DFT results

[HSE06 on r2SCAN geometries] amorphous indium gallium zinc oxide with an atomic ratio of In:Ga:Zn = 1:2:1, Ga atom (bonded to 5 O at 1.88 to 2.04 Å) (the lower in coupling of 2 such), defect-free, melt-quenched sample 4 (remark: such values missed their lab check; a learned potential made the glass): ⁷¹Ga quadrupole coupling constant (C_Q) = -11.3 MHz
[RPBE-D3//r2SCAN+rVV10] Hf(NEt2)4 adsorbed on hydroxylated anatase TiO2(001), with 4.7 terminal OH per nm², molecularly adsorbed at 0.39 per nm² (remark: not checked against measurements; the gap nearly closes, so it's sensitive to the cell and method; the real surface's reconstruction is left out; at best metastable, as a reacted form is lower in r2SCAN+rVV10): E_ad (negative values indicate attraction to the surface) = -1.15 eV
[PBE0-D3(BJ) on r2SCAN+rVV10 geometries] a-SiCN:H with 39 at.% H (modeled as Si36N22C28H54), reaction Si-H + H2 → Si-H + H2 of one molecule with one Si-H bond, for a single site chosen for its low-energy product, bond length 1.46 Å, the Si under attack bound to 1 H and 3 N and the departing H to 1 Si (remark: not checked against measurements; the glass is a bond-switching model): E(pre-reaction complex) − E(empty glass) − E(free molecule) = -0.07 eV
[r2SCAN+rVV10//rev-vdW-DF2] surface reaction AlFI* → AlI* + F* on the Al-terminated γ-TiAl(110) surface (remark: this method puts whole depositions too far uphill; the slab's lower magnetic state isn't used): ΔE_rxn (species adsorbed separately) = 0.40 eV
[TASK] Ge_Ga + H near the interface of amorphous Al2O3 on amorphous InGa3Zn2O8, within non-crystalline InGa3Zn2O8, 2.1 Å from interface no. 1 (remark: one site in one model; a metastable level in HSE06; includes a wider rearrangement of the stack; the same calculation in HSE06 missed its lab check): +1/0 CTL referenced to the VBM of amorphous InGa3Zn2O8 = 1.38 eV
[r²SCAN] Pca2₁ Hf0.25Zr0.75O2 with an uncompensated oxygen-vacancy concentration of 1.56% of the O sublattice, stress-free, one SQS (Zr24Hf8O63), homogeneous switching, polar layers become spacers and spacers become polar (remark: not checked against measurements): ferroelectric switching barrier = 49.6 meV per formula unit, energy of the switched state referenced to the as-built state, dopants staying on the same sites = 8.5 meV per formula unit, spontaneous polarization P_s (half the switched charge along c) = 52.2 μC cm⁻²
[r2SCAN-D4/SMD//B3LYP-D4 with 12 explicit outer waters] [Ti(OH)4(H2O)2](aq) ⇌ [TiO(OH)3]⁻(aq) + 2 H2O + H⁺(aq) (remark: the same calculation in ωB97M-V/SMD missed its lab check; the method's mean absolute error on like measurements is 2.6 log units): −log K_a at 25 °C = 3.5
[LAK with a full core hole on r2SCAN geometries] InGaZnO4 (amorphous, low density, 5.53 g/cm³), O atom (neighbours Ga at 1.83 Å (which has 4 O), Ga at 1.87 Å (3 O), Zn at 1.90 Å (4 O); 3.48 Å from the defect) at an O vacancy (charge 0; the missing O was bonded to 3 In and 1 Ga; nearest metals In at 1.5 Å, Ga at 1.8 Å, In at 2.6 Å, In at 2.7 Å and Ga at 3.2 Å) (remark: such values missed their lab check; a learned potential made the glass; includes a lasting rearrangement of the glass): E_onset(with defect) − E_onset(without defect) for the same atom's O K-edge absorption = 0.02 eV, centre-of-gravity shift of the O K-edge absorption spectrum with respect to the same atom in the defect-free cell = 0.16 eV
[r2SCAN+rVV10] wurtzite AlN with B on 8.33% of the cation sites, stress-free, one quasi-random Al44B4N48 cell, uniform polarization reversal through the layered hexagonal structure (remark: not checked against measurements): ferroelectric switching barrier = 271.2 meV per formula unit, energy of the switched state referenced to the as-built state, dopants staying on the same sites = 0.0 meV per formula unit
[PBEsol + non-self-consistent spin-orbit coupling on rescaled r2SCAN geometries] W (wolfram) (space group No. 229), free-standing (110) nanofilm (thickness 1.12 nm), 5 ML, T = 300 K, I ∥ [1-1-1] (remark: not checked against measurements): ballistic conductance per unit width = 16.2 G₀/nm, area-normalized ballistic conductance = 1.12 ×10¹⁵ S/m², ballistic G/A as a fraction of the bulk value = 1.29, fraction of bulk conductivity at the same constant scattering time = 0.969
[PBEsol (partly with r2SCAN force constants) + T-matrix and Boltzmann transport] wurtzite AlN (space group P63mc), Cl on N's site, neutral, Cl relaxed off the site, 1e20 defects/cm³, averaged over directions (remark: the same calculation in r2SCAN missed its lab check; the change in the bonds probably reaches beyond the atoms calculated): lattice thermal conductivity at room temperature with defect scattering from the mass difference only = 246 W/(m K), κ_L (300 K, defect IFC perturbation only) = 88.4 W/(m K)
[PBEsol ΔSCF on r2SCAN geometries] beta-Si3N4 (space group P63/m), Ge on Si's site next to a vacancy of N, charge -3, on the N site with 3 Si at 1.73 to 1.74 Å, atom: N with 2 Si at 1.66 Å and 1 Ge at 2.24 Å, 1.9 Å from the defect (remark: such values missed their lab check): N 1s XPS chemical shift vs. the equivalent site in the defect-free crystal = -3.20 eV, N 1s core-level shift with respect to the site-averaged pristine bulk value = -3.10 eV